formula	space group	system	method	remark	formation energy per atom [eV atom⁻¹]
orthorhombic ordered AlP0.25As0.5Sb0.25	#25	-	DFT-PBE	-	-0.42
cubic CaCr4Fe3O12	#204	-	PBE+U	-	-2.08
rhombohedral ordered RuGe0.25Si0.75	#146	-	DFT (LDA)	-	-0.57
MnFeP2	Cc	-	DFT-PBEsol	-	-0.74
orthorhombic O6ScSn2Ta	#25	-	SevenNet-0 (machine-learned potential)	-	-2.35
trigonal CN2Nb2Ti	#156	-	DFT-r2SCAN	-	-1.22
trigonal ordered InTe0.25Se0.5S0.25	#156	-	DFT (LDA)	-	-0.44
orthorhombic C2GePb3	#44	-	r2SCAN+rVV10	doubtful: it includes the strain energy of another functional's geometry	1.12
InSb3Se2Te4	-	sheet	PET-OMAD-S (machine-learned potential)	-	-0.20
rhombohedral Fe2Nb3V3	#160	-	PET-OMat-S (machine-learned potential)	-	-0.01
Pt2SiGe	Pmc21	-	DFT-r2SCAN	doubtful: it includes the strain energy of another functional's geometry	-0.57
tetragonal O5TiW	#107	-	DFT (LDA)	doubtful: it includes the strain energy of another functional's geometry	-2.68
rhombohedral BaFe2HfO6	#146	-	DFT-PBEsol	doubtful: it includes the strain energy of another functional's geometry	-2.32
rhombohedral AgCuNi4Sn2	#166	-	DFT-PBEsol	-	-0.13
orthorhombic ordered Sn0.1Si0.4Ge0.5	#44	-	RPBE	doubtful: it includes the strain energy of another functional's geometry	0.06
Sc2InN3	Immm	-	DFT-PBEsol	doubtful: it includes the strain energy of another functional's geometry	-1.31
orthorhombic ordered Sn0.25Ge0.75S0.25Se0.5Te0.25	#25	-	PET-OMat-S (machine-learned potential)	-	-0.22
trigonal Al2FMnO4	#145	-	PBE+U	-	-2.81
BaSrTi2O6	P4/mmm	-	DFT (LDA)	-	-3.56
monoclinic CdCoS2Sb2	#6	-	SevenNet-l3i5 (machine-learned potential)	-	-0.27
orthorhombic N5V8	#65	-	optB86b-vdW	doubtful: it includes the strain energy of another functional's geometry	-1.08
hexagonal C2CrSc	#194	-	DFT-PBEsol	-	-0.44
trigonal B3PSb2	#156	-	PBEsol+D3(BJ)	doubtful: it includes the strain energy of another functional's geometry	0.21
Au2ZnSnTe4	I-42m	-	DFT-PBEsol	-	-0.11